{"compound": "SrRh6SiAs3", "space_group": "P-6m2, hexagonal", "system": "Rh_{i}^{×} defect, 33-atom host supercell", "method": "PBEsol", "D(E) averaged from about 0.4 eV below to about 0.4 eV above EF [states/eV per atom]": 0.426}
{"compound": "Y6MnSn2", "space_group": "P-62m", "method": "MACE-MPA-0 (machine-learned potential)", "C44 [GPa]": 35.53, "Poisson's ratio (Hill)": 0.276, "longitudinal sound speed in the polycrystalline material [km/s]": 3.678, "polycrystalline shear wave velocity [km/s]": 2.045, "Debye temperature (elastic) [K]": 222.8}